Simulation summary

| compound | symmetry | case | method | remark | result |
|---|---|---|---|---|---|
| orthorhombic Hf0.5Zr0.5O2 between TiN(111) electrodes with 5.6 more O per nm² | - | Ti atom (bonded to 3 N at 1.99 to 2.09 Å, 2 O at 2.15 Å and 1 F at 2.42 Å; bonded to the added F; in the electrode's outer plane that the polarization points away from) at F on O's site (1.3 Å outside the electrode's outer plane that the polarization points away from) in a stack | r2SCAN ΔSCF | atoms' shifts narrowly missed their lab check; one small model of the interface; the oxide has a head-to-head domain wall | Ti 2p core-level shift relative to the same atom in the defect-free structure -0.22 eV |
| isolated neutral Ca–Au atom pair | - | lowest electronic state found, relative to the separated-atom limit | scalar-relativistic MP2 | not checked against measurements | interaction energy at a separation of 1.8 Å 3.675 eV; interaction energy at a separation of 2 Å 0.124 eV; interaction energy at a separation of 2.2 Å -1.584 eV |
| W | Im-3m | Rh on W's site | DFT (PBEsol) | a doubtful electronic state; this method missed its lab check | relaxation volume -1.6 Å³; dE_f/dε for biaxial strain in the (110) plane, tension positive 38 meV/%; slope of defect formation energy vs. axial tensile strain, uniaxial stress in the [100] direction 14 meV/% |
| *Zn(C2H5)F → *Zn(C2H5) + *F over Ru(0001) | - | - | harmonic transition-state theory on optB88-vdW//rev-vdW-DF2 | the same calculation in rev-vdW-DF2 missed its lab check on barriers | log10 of the forward rate constant in s⁻¹ at 200 °C 12.0; log10 of the forward rate constant in s⁻¹ at 300 °C 12.2; log10 of the forward rate constant in s⁻¹ at 400 °C 12.3; log10 of the reverse rate constant in s⁻¹ at 300 °C, per site at unit coverages 11.6; log10 of the fraction of gas-phase collisions with the surface that lead to reaction at 300 °C 0.0 |
| Be-doped polar orthorhombic Hf0.5Zr0.5O2 (Pca2₁) with Be on 3.12% of cation sites and charge-compensating vacancies on 1.56% of O sites | - | fully relaxed (zero stress), one Zr16Hf15BeO63 SQS realization, single ferroelectric domain, Voigt axes 1 ∥ long lattice vector and 3 ∥ P counted from fluorite | DFT (PBEsol) | not checked against measurements | elastic constant C44 80 GPa; elastic constant C55 76 GPa; elastic constant C66 111 GPa |
| amorphous HfO2 surface bearing 6.7 OH groups per nm² | - | reaction Hf(NMe2)4 → HfC8H24N4(H)* (in which the surface's O-H bond parts, with what it took from the surface in brackets; Hf(NMe2)4 = tetrakis(dimethylamido)hafnium) at a full inhibitor layer of 1,3-dimethylimidazol-2-ylidene (bound by IMe + H* → C5H9N2*; 0.8 per nm²), A = 1.19 nm², P = 10 Pa | transition-state theory on optB88-vdW//r2SCAN+rVV10 | not checked against measurements; crowded by its periodic images; one patch of a glass that a learned potential made; with estimated vibrations | common logarithm of the forward reaction rate coefficient (per second, from the adsorbed state) at 250 °C 9.6 |
| In3AlAs4 | P-43m | Mg on Al's site, an ordered alloy, with the pure elements as reservoirs | hybrid DFT (HSE06) | not checked against measurements | midgap formation energy 0.48 eV; lowest-formation-energy charge state at midgap -1 e; formation energy (charge -1, Fermi level at VBM) 0.99 eV |
| monolayer α-In2Se3 | - | biaxial strain: +2%, starting geometry for relaxation: polar, metal coordination: 4 (bottom), 6 (top) | r2SCAN+rVV10 | not checked against measurements | shortest In–Se bond length for 4-coordinate In 2.51 Å; max. In-Se distance (In CN = 4) 2.66 Å; shortest In–Se bond length for 6-coordinate In 2.70 Å; max. In-Se distance (In CN = 6) 2.90 Å |
| the aqueous cleavage of the Si-N bond of Si(NHSiH3)2(OH)-NHSiH3 (a cluster model of silicon nitride) by OH⁻ | - | 3 further explicit waters, etchant at 1 mol/L, associative path | ωB97M-V/SMD//B3LYP-D4 | this method missed its lab check | electronic energy ΔE of the prereaction complex referenced to the free reactants -72.1 kJ mol⁻¹; TS1 electronic energy relative to the free reactants (Si-O bond forms) -27.0 kJ mol⁻¹; electronic energy of INT1 (adduct) relative to the isolated reactants -64.7 kJ mol⁻¹; TS2 electronic energy (H transfer, vs. free reactants) -27.6 kJ mol⁻¹; electronic energy of the second intermediate (adduct) relative to the isolated reactants -37.9 kJ mol⁻¹; TS3 electronic energy (Si-N bond breaks, vs. free reactants) -34.6 kJ mol⁻¹ |
| clean TiN(100) | - | tricarbonyl(2,3-dimethylbutadiene)ruthenium adsorbed on a full inhibitor layer of pyridine (bound by pyridine → C5H4N* + ½ H2; 4.5 per nm²), 1.78 nm² of surface per supercell | transition-state theory on optB88-vdW//r2SCAN+rVV10 | not checked against measurements; its electronic state is in doubt; with estimated vibrations | log10 of the rate coefficient for molecular desorption in s⁻¹ at 150 °C 11.9 |
| alpha-aluminum oxide | R-3c, No. 167 | substitutional C on the Al site (CAl), charge +2, spin 1/2, about C1 symmetry, nucleus: O with 3 Al at 1.86 to 2.02 Å, with the most spin | hybrid DFT (HSE06) | - | p-orbital spin population in the atom's PAW sphere 0.627 electrons |
| wurtzite AlN co-doped with Be (8.33% of cation sites) and Hf (8.33% of cation sites) | - | unstressed, disorder represented by a single Al40Be4Hf4N48 quasirandom cell | hybrid DFT (HSE06) | the same calculation in r2SCAN+rVV10 missed its lab check | thickness-mode electromechanical coupling coefficient kt² 6.5 % |
| amorphous SiO2 bearing 4.1 OH groups per square nanometer | - | C atom (in a molecule with no bond to the surface; bonded to 3 H and C) of intact adsorbed BuOH, adsorbate coverage of 0.69 per nm² | r2SCAN+rVV10 | one small patch, and a learned potential made the glass; the surface is metastable, as it has a lower form | C–H bond length 1.09 Å; bond length d(C-C) 1.52 Å; height above the topmost non-hydrogen atom of the adsorbate-free surface -1.4 Å |
| wurtzite AlN doped with B (16.7% of all cation sites), with the dopants restricted to alternating c-planes | - | Al40B8N48 supercell, cell shape and volume relaxed to zero stress | DFT (r2SCAN) | the same calculation in r2SCAN+rVV10 missed its lab check | in-plane optical dielectric constant (perpendicular to c) 4.34; ion-clamped dielectric constant parallel to c 4.47 |
| amorphous GeSe2 | - | reaction Se-Se + HF → Se-F + H-Se of one molecule with one Se-Se bond, at one 2.41 Å bond picked for a low transition state and for a low product, with the attacked Se bonded to 1 Ge and 1 Se, and the leaving Se to 1 Ge and 1 Se at an angle of 86° to the bond, in the product | r2SCAN+rVV10 | a learned potential made the glass | net atomic charge on the attacked Se (Bader) 0.19 e; AIM charge on the departing selenium atom -0.16 e; net atomic charge of the molecule's F from Bader analysis -0.67 e; Bader charge of the transferred hydrogen -0.06 e |
| amorphous In-Ga-Zn oxide (In:Ga:Zn = 5:1:6) | - | O atom (bonded to 1 In and 3 Zn; 3.32 Å from the defect) at an O vacancy (charge 0; the missing O was bonded to 1 In, 1 Ga and 1 Zn; nearest metals Ga at 1.5 Å, Zn at 1.7 Å, In at 2.4 Å, Zn at 3.2 Å and In at 3.7 Å) | DFT (r2SCAN) | not checked against measurements; a learned potential made the glass; with the core hole its sign may differ | O 1s BE shift (initial state only) vs. mean O BE of the defect-free film -0.07 eV; O 1s binding energy shift in the initial-state approximation, relative to the same atom without the defect -0.15 eV |
| β-silicon nitride | - | vacant N site (VN), N site in a shell of 3 Si, mean radius 1.74 Å, charge states -1 and -2 with net moments of 0 μB and 1 μB respectively, the -2 state being metastable | hybrid DFT (HSE06) | such barriers missed their lab check, and real ones can be far lower | classical electron trapping barrier from configuration-coordinate potential energy curves, defect charge -1 before capture 0.00 eV; electron capture barrier from Marcus theory (initial charge state -1) 0.00 eV |
| reaction Al(EtCp)* → Al* + (EtCp)* on Al/Co-terminated CoAl(110) | - | - | harmonic transition-state theory on optB88-vdW//rev-vdW-DF2 | the same calculation in rev-vdW-DF2 missed its lab check on barriers; DFT didn't follow the whole path | log10 of the forward rate constant in s⁻¹ at 200 °C 2.2; log10 of the forward rate constant in s⁻¹ at 300 °C 4.0; log10 of the forward rate constant in s⁻¹ at 400 °C 5.2; log10 of the reverse rate constant in s⁻¹ at 300 °C, per site at unit coverages 8.5; log10 of the fraction of gas-phase collisions with the surface that lead to reaction at 300 °C 0.0 |
| amorphous 1:2:1 indium-gallium-zinc oxide | - | H atom (of a hydroxyl; nearest O at 0.999 and 1.62 Å; its O has Ga at 1.89 Å (which has 4 O), Ga at 2.19 Å (5 O)) at an O vacancy holding two H (charge +2; as one H on metal and a hydroxyl; the missing O was bonded to 1 In, 2 Ga and 1 Zn; nearest metals Ga at 1.7 Å, Ga at 2.2 Å, In at 2.4 Å, Zn at 2.5 Å and Zn at 3.6 Å) | DFT (r2SCAN) | such values missed their lab check, which had only other elements; a learned potential made the glass | ²H quadrupole coupling C_Q (eQV_zz/h) 0.192 MHz; asymmetry parameter η of the electric field gradient tensor 0.13 |
| Si(OEt)4 adsorbed on bare NiAl(110) | - | molecularly adsorbed at 1.08 per nm² | r2SCAN+rVV10 | partly dissociated, with a bond stretched by over 18% | deformation energy of the substrate 0.37 eV; E_def(adsorbate) 5.47 eV; interaction term of the adsorption energy, with adsorbate and surface in their deformed geometries -7.34 eV; ΔE_c,nl on adsorption (nonlocal dispersion term) -0.95 eV |
| 5-layer stack of BN in Ab Bc Ab Ba Ab stacking | - | site letters run upward through the stack, cations lowercase and anions uppercase | rev-vdW-DF2 | not checked against measurements | interlayer spacing between layers 1 and 2 from the bottom (nearest atomic planes) 3.272 Å; interlayer spacing between layers 2 and 3 from the bottom (nearest atomic planes) 3.258 Å; interlayer spacing between layers 3 and 4 from the bottom (nearest atomic planes) 3.271 Å; interlayer spacing between layers 4 and 5 from the bottom (nearest atomic planes) 3.284 Å |
| fluorine substituting for oxygen in amorphous InGaZnO4 with a low density of 5.24 g/cm³ | - | - | hybrid DFT (HSE06) | a learned potential made the glass; not checked against measurements; some of its traps are shallow in r2SCAN, and may ionise in a larger cell | SD of the (+1/-1) CTL over sites 0.18 eV |
| 2H-phase WS2 (P63/mmc) with 2.08% P-for-S substitution (dopant concentration 7.7×10²⁰ cm⁻³) | - | bulk layered compound, periodic impurities in the neutral charge state, lattice vectors from r2SCAN+rVV10 before doping, SOC off | TASK on r2SCAN+rVV10 geometries | the same calculation in HSE06 missed its lab check | rigid-band optical effective mass of the undoped host along the c axis at the same hole density 0.923 m_0; hole optical effective mass perpendicular to c from the rigid bands of the pristine host at equal carrier density 0.698 m_0 |
| F dopant at the O site of amorphous Ga-Zn-O with cation ratio Ga:Zn = 1:5 | - | on O site, pre-defect bond distances to Ga/Zn/Zn = 1.81/1.86/1.92 Å | hybrid DFT (HSE06) | a learned potential made the glass; not checked against measurements; one site in one model; the ion has left its site, so it's more like an interstitial near a neutral vacancy | transition level (+1/-1) below E_c -0.30 eV |
| decomposition step of surface-bound cyclic C(CH2CH3)CH2CH2CH2CHCH to cyclic C(CH2CH3)CH2CH2CHCHCH plus adsorbed H on Mo(111) | - | - | rev-vdW-DF2 | - | r(C···H) of the scissile bond in the transition structure 1.51 Å; ν_imag of the transition state (magnitude, slab frozen) 854 cm⁻¹; net charge on the adsorbate at the saddle point (Bader partitioning) -1.02 e; ZPE(TS) − ZPE(reactant state) -0.13 eV |
| reaction PHF2(g) + e⁻ → PF2⁺(g) + H(g) + 2e⁻ | - | - | CCSD(T)//ωB97X-D3(BJ) | not checked against measurements | minimum energy thermochemically required for the reaction at 0 K 12.00 eV |
| indium zinc oxide (amorphous, 1 In per 2 Zn) | - | Zn atom (bonded to 4 O; 3.87 Å from the defect) at interstitial H (charge -1; as a hydroxyl; nearest metals Zn at 2.4 Å, In at 2.4 Å, In at 2.8 Å, Zn at 3.0 Å and In at 3.0 Å) | DFT (r2SCAN) | not checked against measurements; a learned potential made the glass; it may ionize in a larger cell; metals trap two of the electrons, and in HSE06 such forms are almost never as stable as charge +1; without the cell's charged background, about 0.2 eV higher per unit of positive charge; with the core hole its sign may differ | Zn 1s BE shift (initial state only) vs. mean Zn BE of the defect-free film 0.08 eV; Zn 1s binding energy shift in the initial-state approximation, relative to the same atom without the defect 0.05 eV |
| SiIN(CH3)2 surface species on a Mo3Si(110) slab with silicon termination | - | - | optB88-vdW//rev-vdW-DF2 | the same calculation in rev-vdW-DF2 missed its lab check | formation energy w.r.t. CH4(g), NH3(g), SiH4(g), HI(g) and H2(g) -0.93 eV |
| aqueous-phase [Co(NO3)2(H2O)3] | - | octahedral, quartet, ligand bound by 3 O; ligand, in any protonation state: nitrate | ωB97M-V/SMD//B3LYP-D4 with 12 explicit outer waters | - | net IAO charge on the outer-sphere waters 0.21 e |
| amorphous In-Ga-Zn oxide (In:Ga:Zn = 1:1:4) | - | Zn atom (bonded to 3 O and 1 H; to 4 O without the defect; 1.83 Å from the defect) at an O vacancy holding one H (charge +1; as H on metal; the missing O was bonded to 1 In and 3 Zn; nearest metals Zn at 1.9 Å, Zn at 1.9 Å, Zn at 1.9 Å, In at 2.4 Å and Zn at 3.4 Å) | DFT (r2SCAN) | such values missed their lab check; a learned potential made the glass | ⁶⁷Zn NMR quadrupolar coupling parameter C_Q 25.8 MHz; asymmetry parameter η of the electric field gradient tensor 0.36 |
| gas-phase dissociative ionization e⁻ + AlHMeCl → AlHMe⁺ + Cl + 2 e⁻ | - | - | r2SCAN-D4//ωB97X-D3(BJ) | not checked against measurements | minimum energy thermochemically required for the reaction at 0 K 11.87 eV |
| gas-phase reaction cyclo[C(CH3)CH2CH2CH2CH] → cyclo[C(CH3)CH2CH2CHCH] + H | - | - | optB88-vdW//PBE0-D3(BJ) | not checked against measurements | enthalpy change for the reaction at 298 K 335.7 kJ mol⁻¹ |